Calculations on Y5Cu2Bi [I4/mcm] with r2SCAN yield a colour CIELAB (L*) of 72, a colour CIELAB (a*) of 8, a colour CIELAB (b*) of 12 and a colour CIELAB (C*) of 14.